Calculated properties

gas-phase dissociation HfCp2Me⁺ → HfCpMe + Cp⁺
functional: ωB97M-V//ωB97X-D3(BJ)
remark: not checked against measurements; spin-contaminated
dissociation energy (T = 0 K): 7.44 eV

CHCHCC adsorbate on Mo(321)
functional: rev-vdW-DF2
shortest interfacial C–Mo bond, adsorbate C to surface Mo: 2.08 Å
r$_{max}$(C–C), adsorbate-internal bonds: 1.48 Å
C–H bond length in the adsorbate: 1.10 Å

gas-phase dissociation SiEtCl3⁻ → SiEtCl2 + Cl⁻
functional: ωB97M-V//ωB97X-D3(BJ)
remark: not checked against measurements
dissociation energy (T = 0 K): 1.54 eV

Si–Ge oxidation by H$_2$O$_2$(aq) in SiGe modeled as the SiF$_3$-GeH$_3$ cluster, stepwise oxidative pathway, 1 M etchant, 3 added explicit waters
functional: B3LYP-D4/C-PCM
remark: this method missed its lab check; ωB97M-V's barriers for Ge and SiGe are far above those from measured etch rates
free energy rise between the two structures that determine the ωB97M-V barrier (25 °C): 44.8 kJ/mol

gas-phase reaction Sc(tBu)3 → Sc(tBu)2 + tBu
functional: a collision-limit estimate on r²SCAN-D4//PBE0-D3(BJ)
remark: not checked against measurements
log10 of an upper bound on the high-pressure rate constant in s⁻¹ at 200 °C: -5.2
log10 of an upper bound on the high-pressure rate constant in s⁻¹ at 300 °C: -0.7
log10 of an upper bound on the high-pressure rate constant in s⁻¹ at 400 °C: 2.4

V_O + H near the interface of a-HfO$_2$ on a-In$_3$GaZn$_2$O$_8$, a-In$_3$GaZn$_2$O$_8$ side of interface 1, d = 2.9 Å
functional: r²SCAN
remark: one site in one model; the passivant doesn't stay bonded at the defect; its depth differs with its charge; this method missed its lab check
O–H bond length in charge state +3: 1.006 Å
harmonic ν(O-H) at charge state +3: 2948 cm⁻¹
harmonic ν̃(O–D) for defect charge +3: 2146 cm⁻¹

gaseous WF2(OH)⁻, triplet, anion of: difluoro(hydroxo)tungsten
functional: ωB97X-D3(BJ)
net atomic charge of tungsten in the Hirshfeld scheme: -0.07 e
net charge on each F atom from Hirshfeld population analysis: -0.32 e
net Hirshfeld charge of the hydroxide ligand: -0.29 e
Hirshfeld atomic spin population of tungsten: 1.82
Hirshfeld spin population per F atom: 0.07
Hirshfeld spin population on the hydroxo ligand: 0.05

the reaction Si2H6* + Cl* → SiH3SiH2* + HCl* on Si-terminated ZrSi2(021) (axes c < a < b)
functional: RPBE//rev-vdW-DF2
remark: not checked against measurements; a pose with a barely broken bond is lower
surface reaction energy ΔE, each adsorbate in its own cell: 0.52 eV